Computed values

With r2SCAN+rVV10, we obtain for orthorhombic BaSrMgP₂ (Cmc2₁, #36) (at T = 300 K) a lattice component of thermal conductivity (κl) of 3.3 W/m·K, a monoisotopic lattice thermal conductivity of 3.3 W/m·K, a lattice thermal conductivity at a grain size of 100 nm of 2.1 W/m·K, a thermal diffusivity due to phonons of 2.4 mm²/s, a constant-volume volumetric heat capacity ρc_v of 1.37 MJ/(m³ K) and an anharmonic phonon line width in % of frequency (heat-capacity-weighted average) of 1.5.
With r²SCAN, we obtain for hexagonal Y₃MnInS₇ (P6₃, #173) a single-axis rms displacement u_rms (Y, 298 K) of 0.098 Å, a single-axis rms displacement u_rms (Mn, 298 K) of 0.104 Å, a single-axis rms displacement u_rms (In, 298 K) of 0.100 Å and a single-axis rms displacement u_rms (S, 298 K) of 0.094 Å.
Calculations on tetragonal Hf₂ON₂ (I4/mmm, #139) (at T = 600 K) with r²SCAN yield a median mean free path (MFP) of heat-conducting phonons of 48 nm, a median velocity of the phonons responsible for heat conduction of 3.3 km s⁻¹ and a median lifetime of the phonons responsible for heat conduction of 15 ps.
Calculations on orthorhombic Ca₃SbAs (Pmmn, #59) with r2SCAN+rVV10 yield a shortest Ca–As bond length of 2.94 Å and a shortest Ca–Sb bond length of 3.03 Å.
With r²SCAN, we obtain for monoclinic Cr₃Se₃S (Cm, #8) (at T = 600 K) a wavenumber below which vibrational modes carry 50% of the heat current of 65 cm-1 and a wavenumber below which vibrational modes carry 90% of the heat current of 130 cm-1.
Calculations on hexagonal Cs₃Mo₂O₆F₃ (P6₃/mmc, #194) with r²SCAN yield a total (electronic + ionic) dielectric constant of 6.8.
With r²SCAN, we obtain for rhombohedral TlTi₂(PO₄)₃ (R-3c, #167) a single-axis rms displacement u_rms (Tl, 0 K) of 0.047 Å, a single-axis rms displacement u_rms (Ti, 0 K) of 0.038 Å, a single-axis rms displacement u_rms (P, 0 K) of 0.039 Å and a single-axis rms displacement u_rms (O, 0 K) of 0.061 Å.
Calculations on bandylite (Cu[B(OH)₄]Cl) with r²SCAN yield a root-mean-square displacement of oxygen along the c axis at 298 K of 0.134 Å, a root mean square atomic displacement (O, ⊥ c, 298 K) of 0.091 Å, a root-mean-square displacement of chlorine along the c axis at 298 K of 0.127 Å and a root mean square atomic displacement (Cl, ⊥ c, 298 K) of 0.128 Å.
With r²SCAN, we obtain for tetragonal Nb₅S₄ (I4/m, #87) a plasma frequency along the a axis of 2.5 eV and a c-axis plasma frequency of 3.9 eV.
Calculations on CrB-type ThRh with r²SCAN yield a superconducting Tc (mu* = 0.10) of 0.24 K and a superconducting Tc (mu* = 0.16) of 0.00 K.
With r²SCAN, we obtain for trigonal CaSiTeO₆ (P312, #149) a Kurtz–Perry effective second-harmonic generation coefficient dKP of 2.15 pm/V, a d_max for E(2ω) ∥ E(ω) of 3.12 pm/V and a nonlinear optical Miller delta δM of 0.196 pm/V.
Calculations on holes in CaMgGe (P-62m) with HSE06 with spin–orbit coupling yield a (PF/τ)_max (300 K, abs(S) ≥ 100 μV/K) of 3.5 ×10¹⁰ W/(m K² s), a (PF/τ)_max (600 K, abs(S) ≥ 100 μV/K) of 15 ×10¹⁰ W/(m K² s) and a (PF/τ)_max (900 K, abs(S) ≥ 100 μV/K) of 38 ×10¹⁰ W/(m K² s).
Calculations on schafarzikite-type MnSb₂O₄ with r2SCAN+U yield a single-axis rms displacement u_rms (Mn, 0 K) of 0.045 Å, a single-axis rms displacement u_rms (Sb, 0 K) of 0.039 Å and a single-axis rms displacement u_rms (O, 0 K) of 0.063 Å.
Calculations on monoclinic HgCd₂S₃ (Cc, #9) with r2SCAN and r2SCAN+rVV10 yield a largest electro-optic tensor element rij of 8.19 pm/V, a max. electro-optic FOM (n³r) of 139 pm/V and a maximum n³r/ε with ε along the applied field of 11.1 pm/V.
Calculations on monoclinic VSb₂Se₄ (C2/m, #12) with r2SCAN+rVV10 yield an upper limit of the phonon spectrum of 246 cm-1, a frequency of the uppermost LO branch as q → 0 of 246 cm-1, a phonon band center of 133 cm-1, a Debye temperature θD from the average phonon frequency of 256 K, a maximum phonon gap of 8 cm-1 and a zero-point energy of 24.8 meV/atom.
With r2SCAN with spin–orbit coupling, we obtain for positive charge carriers (holes) in rhombohedral Cs₂Cd(SeO₃)₂ (R-3m, #166) (remark: The holes are so heavy that they may hop rather than move in bands, which the calculation assumes) a S (900 K, doping 1e+18 cm⁻³) of 890 μV K⁻¹, a S (900 K, doping 1e+19 cm⁻³) of 692 μV K⁻¹, a S (900 K, doping 1e+20 cm⁻³) of 493 μV K⁻¹ and a S (900 K, doping 1e+21 cm⁻³) of 293 μV K⁻¹.